With DD-r2SCAN, we obtain for a pair made of an O vacancy and an Al atom occupying a Ga lattice site in ZnGaInO4 in #10 (with its cations ordered, on the O site with 1 Ga + 3 In neighbours at a mean 2.15 Å, net spin 1 μB at charge +1 and 0 μB at charge 0, in a metastable form at charge 0) (remark: one charge is never the lowest (negative U); the pair isn't bound at some charges) a configuration coordinate displacement ΔQ for the +1/0 transition of 3.76 amu^½ Å and a maximum ionic displacement between the +1 and 0 charge states of 0.21 Å. With optB88-vdW//rev-vdW-DF2, we obtain for the Si(CH3)3* fragmentation step giving Si(CH3)2* + CH3* on an W(110) slab (remark: the same calculation in rev-vdW-DF2 missed its lab check) an energy barrier for the surface reaction from the adsorbed initial state of 0.50 eV. Calculations on an isolated neutral He–Mo atom pair (lowest electronic state found, classical scattering by the repulsive part of the potential, by centre-of-mass energy) with scalar-relativistic Hartree-Fock (remark: not checked against measurements) yield a diffusion cross section at 100 eV of 1.65 Å², a diffusion cross section at 300 eV of 0.820 Å², a diffusion cross section at 1000 eV of 0.326 Å² and a diffusion cross section at 3000 eV of 0.113 Å². With scalar-relativistic ωB97M-V, we obtain for an isolated neutral Zr–Ag atom pair (lowest electronic state found, relative to the separate atoms) (remark: not checked against measurements) an interaction energy ΔE_int at 0.7 Å of 930.1 eV, an interaction energy ΔE_int at 0.8 Å of 551.6 eV, an interaction energy ΔE_int at 0.9 Å of 329.5 eV, an interaction energy ΔE_int at 1 Å of 202.3 eV, an interaction energy ΔE_int at 1.1 Å of 127.4 eV and an interaction energy ΔE_int at 1.2 Å of 81.81 eV. Calculations on F on O's site next to N on O's site in rutile GeO2 in P42/mnm (in its lowest form at each charge) with HSE06 (remark: the supercell may bias an open shell's anisotropy; not checked against measurements) yield a thermodynamic transition level ε(+1/0) relative to the valence band maximum at a hydrostatic volumetric strain of -1.5% of 1.685 eV, a thermodynamic transition level ε(+1/0) relative to the valence band maximum at a hydrostatic volumetric strain of +1.5% of 1.692 eV, a Fermi level above EV at which the stable charge state changes between +1 and 0, with -2% biaxial strain in the (001) plane of 1.712 eV, a Fermi level above EV at which the stable charge state changes between +1 and 0, with +2% biaxial strain in the (001) plane of 1.665 eV, a (+1/0) charge transition level above the VBM at -1% strain under uniaxial stress along [100] of 1.699 eV and a (+1/0) charge transition level above the VBM at +1% strain under uniaxial stress along [100] of 1.692 eV. With transition-state theory on r2SCAN+rVV10, we obtain for the reaction B-N + NH3 → B-NH2 + H-N of one molecule with one B-N bond in amorphous sp²-bonded BN (at one 1.47 Å bond picked as typical, with the attacked B bonded to 3 N, and the leaving N to 3 B at angles of 110° and 122° to the bond) (remark: not checked against measurements; the glass is a bond-switching model; other bonds change too; the attacked bond doesn't fully break; no tunnelling or back reaction) a lg r at 400 °C (reaction frequency r per bond in s⁻¹, gas uptake equilibrated at 1 bar) of -5.4 and a lg r at 900 °C (reaction frequency r per bond in s⁻¹, gas uptake equilibrated at 1 bar) of -0.9. Calculations on a surface Al atom (bonded to 6 Ru and 4 Al, and to Cl and Nb of the adsorbate; level with the adsorbate-free surface's top heavy atom) beside reacted NbCl5 (split into Cl3Nb (on Al and Ru) and 2 × Cl (on Al and Ru)) on clean RuAl(110) slab (coverage 1.00 per nm²) with r2SCAN+rVV10 (remark: other products may be lower) yield a shortest Al–Ru bond of 2.50 Å, a longest Al–Ru bond length of 2.64 Å, a min. Al-Al bond distance of 2.92 Å, a largest bond length d(Al–Al) of 2.96 Å, an aluminum–chlorine bond distance to the adsorbate of 2.39 Å and an aluminum–niobium bond distance to the adsorbate of 3.24 Å. Calculations on bis(ethylcyclopentadienyl)ruthenium adsorbed on a full inhibitor layer of HCOOH (bound by HCOOH → CHO2* + ½ H2; 6.7 per nm²), less one molecule per cell, on bare Cu(111) (1.48 nm² cell) with optB88-vdW//r2SCAN+rVV10 (remark: not checked against measurements) yield a molecular ΔE_ads (negative for binding) of -1.15 eV. Calculations on the gas-phase dissociative ionization e⁻ + Te(OH)(OiPr) → Te(OiPr)⁺ + OH + 2 e⁻ with PBE0-D3(BJ)//ωB97X-D3(BJ) (remark: not checked against measurements) yield a 0 K thermochemical threshold energy of 10.75 eV. Calculations on the gas-phase dissociation AsH2Br → AsHBr + H with r2SCAN-D4//ωB97X-D3(BJ) (remark: not checked against measurements) yield a bond dissociation energy at 0 K of 2.85 eV. With PBE0-D3(BJ)/SMD//B3LYP-D4, we obtain for the aqueous cleavage of the Sn-O bond of Sn(CH3)(OH)2-OSn(OH)2CH3 (a cluster model of a tin-oxo resist) by water (3 further explicit waters, in pure water, hydrolysis) (remark: this method missed its lab check; includes the metal's uptake of water; the metal may hold too few waters; forms with a further bridge, which can be much lower, were left out) a Gibbs energy change ΔG for forming the prereaction complex from the separated reactants at 25 °C of -2.0 kJ mol⁻¹, a transition-state Gibbs energy with respect to the separated reactants (Sn–O scission, 25 °C) of 17.4 kJ mol⁻¹ and a G(product complex) − G(separated reactants) at 25 °C of 4.2 kJ mol⁻¹. Calculations on polar orthorhombic (Pca21) HfO2 with Sc on 6.25% of the cation sites and Ta on 6.25% of the cation sites (stress-free, one quasi-random Hf28Sc2Ta2O64 cell, uniform polarization reversal with the polar and spacer layers swapping roles) with r2SCAN+rVV10 (remark: this method missed its lab check; real films switch at far lower fields) yield a theoretical intrinsic coercivity from the steepest slope of the polarization-reversal path, forward of 16.0 MV/cm and a backward-switching intrinsic Ec, from the steepest gradient of the energy–polarization path of 15.6 MV/cm. With CCSD(T)//ωB97X-D3(BJ), we obtain for gaseous NHBr2 (name: dibromoamine) (remark: not checked against measurements) an adiabatic IP of 9.26 eV, an EA_v of 0.58 eV, an adiabatic electron affinity for forming the anion as weakly bound fragments of 2.26 eV and a vertical detachment energy of the anion (weakly bound fragments) of 3.95 eV. With ωB97M-V//r2SCAN+rVV10, we obtain for the reaction O-H* + SiMe3(NMe2) → O-SiMe3* + HNMe2 (first ligand exchange) on 4H-SiC(0001), with one OH on each top Si atom (0.98 nm² cell) (remark: r2SCAN+rVV10 missed its lab check on barriers; on the hexagonally stacked one of this polytype's two terraces) an energy barrier measured from the adsorbed state of 1.69 eV, a ΔE‡ measured from the infinitely separated reactants of 1.04 eV, a reverse reaction barrier relative to the adsorbed product state of 2.17 eV and an overall reaction barrier, maximum energy rise from any state to a subsequent state, including product desorption of 1.69 eV. With HSE06, we obtain for Cu interstitial impurity inside a free-standing trigonal-prismatic (2H) MoTe2 monolayer (remark: such sites, shapes and spins missed their lab check) a net magnetic moment from spin at q = +1 of 0.0 μB, a shortest Cu–Mo interatomic distance at charge +1 of 2.43 Å, a q_Bader(Cu), charge state +1 of -0.20 e, a net magnetic moment from spin at q = 0 of 1 μB, a shortest Cu–Te interatomic distance at charge 0 of 2.44 Å and a q_Bader(Cu), charge state 0 of -0.14 e. With ωB97X-D3(BJ), we obtain for gaseous BrCN⁻ (doublet, anion of: cyanogen bromide) a zero-point vibrational energy (ZPVE) of 0.161 eV. Calculations on a Zn atom (bonded to 4 O; 3.99 Å from the defect) at interstitial H (charge -1; as a hydroxyl; nearest metals Zn at 2.6 Å, Zn at 2.6 Å, Ga at 2.6 Å, Ga at 2.6 Å and In at 2.9 Å) in amorphous multicomponent oxide with In, Ga and Zn cations in a mole ratio of 1:1:2 with LAK on r2SCAN geometries (remark: such values missed their lab check; a learned potential made the glass; metals trap two of the electrons, and in HSE06 such forms are almost never as stable as charge +1; includes a lasting rearrangement of the glass) yield a ⁶⁷Zn C_Q of 27.6 MHz. Calculations on the gas-phase reaction AuMe(OH2) → AuMe + H2O with a collision-limit estimate on CCSD(T)//PBE0-D3(BJ) (remark: not checked against measurements) yield an upper-limit estimate of log10(k∞ / s⁻¹) at T = 200 °C of 9.1, an upper-limit estimate of log10(k∞ / s⁻¹) at T = 300 °C of 10.3 and an upper-limit estimate of log10(k∞ / s⁻¹) at T = 400 °C of 11.1. With ωB97M-V/C-PCM//B3LYP-D4 with no outer waters, we obtain for [MoO(OH)3(H2O)](aq) + HF ⇌ [MoOF(OH)2(H2O)2](aq) (remark: not checked against measurements, and ωB97M-V/SMD's mean absolute error on binding constants is 8.1 log units) a log_10 K (25 °C) of 6.6. Calculations on a bilayer of GaSe-type In2SSe (S-In-In-Se from the bottom) on InSe in AbbA BccB stacking (sites lettered from the bottom, anions in capitals, strained to a common lattice) with rev-vdW-DF2 (remark: not checked against measurements; sensitive to the choice of valence shells) yield an interlayer distance between facing atomic planes of 2.955 Å. With PBE0-D3(BJ)//ωB97X-D3(BJ), we obtain for the gas-phase dissociation In(C5Me5)Me → InMe + C5Me5 (remark: not checked against measurements) a bond dissociation energy at 0 K of 0.95 eV. With r2SCAN + T-matrix and Boltzmann transport, we obtain for a Si atom occupying a Ga lattice site in GaN (charge +1, no free-carrier scattering, 1e20 defects/cm³) (remark: this method missed its lab check on dopants that give free carriers) an average inverse relaxation time for phonon-defect scattering at 1 THz (mass term only) of 0.016 ns⁻¹, an average inverse relaxation time for phonon-defect scattering at 1.5 THz (mass term only) of 0.078 ns⁻¹, an average inverse relaxation time for phonon-defect scattering at 2 THz (mass term only) of 0.24 ns⁻¹, an average inverse relaxation time for phonon-defect scattering at 3 THz (mass term only) of 1.2 ns⁻¹, an average inverse relaxation time for phonon-defect scattering at 4 THz (mass term only) of 4.4 ns⁻¹ and an average inverse relaxation time for phonon-defect scattering at 6 THz (mass term only) of 35 ns⁻¹. With HSE06 on r2SCAN geometries, we obtain for an ordered substitutional alloy with B occupying 1/2 of the Al sites in AlN in #186 (wurtzite structure, neutral AlBN2 cell of symmetry P3m1, B fills whole (0001) planes, in tension along [0001], other stresses relaxed) (remark: not checked against measurements; earlier instabilities weren't tested) an estimated ideal tensile strength σ_ideal at the r2SCAN peak-stress strain of 58.7 GPa. With ωB97X-D3(BJ), we obtain for gaseous Hf(NCO)4⁻ (doublet, anion of: tetrakis(isocyanato)hafnium) a zero-point vibrational energy (ZPVE) of 1.399 eV.